Compound	Symmetry	Theory	DOS at E_F [per eV per atom]
orthorhombic MgY4Ge4	Pnma, No. 62	r2SCAN	0.47
rhombohedral PuSe	R-3m, No. 166	r2SCAN	0.70
monoclinic Al3Ti4Y2N3	C2/c, No. 15	r2SCAN	0.50
monoclinic ZrSiP2	Pm, No. 6	r2SCAN	0.013
orthorhombic Au6MgCa	Pmm2, No. 25	r2SCAN	0.28
cubic Mo7Hf	Im-3m, No. 229	r2SCAN	0.47
ScZr2ZnO	P4/mmm	r2SCAN	0.59
tetragonal SnAu2Y2	P42/mnm, No. 136	r2SCAN	0.33
monoclinic Zr2UTl2Se6	C2/m, No. 12	r²SCAN+rVV10	0.37
monoclinic Cu2Pt5Pd2	C2/m, No. 12	r2SCAN	1.23
Y3Co13B2	P6/mmm	r2SCAN	0.91
rhombohedral ZnCuRu2Y4	R-3m, No. 166	r2SCAN	0.64
β-HfNi3	P63/mmc	r2SCAN	0.24
tetragonal Pd9Hf2Mg	P4/mmm, No. 123	r2SCAN	0.41
monoclinic PdYSi3	P2/m, No. 10	r2SCAN	0.21
Au2InGaTe4	I-4	r²SCAN+rVV10	0.003
monoclinic SnPuTl2Se4	P2/m, No. 10	r²SCAN+rVV10	0.40
trigonal ZnPt3Mg2	P-3m1, No. 164	r2SCAN	0.50
tetragonal Ir2HfCa	P4/mmm, No. 123	r2SCAN	0.29
Pd9GaSb2	P4/mmm	r2SCAN	0.35
tetragonal MnCuS2	I-42d, No. 122	r2SCAN	0.45
tetragonal Zn2MgBa3	P4/mmm, No. 123	r2SCAN	0.75
Pd6GaAl	Cmmm	r2SCAN	0.42
hexagonal VTa3B8	P6/mmm, No. 191	r2SCAN	0.34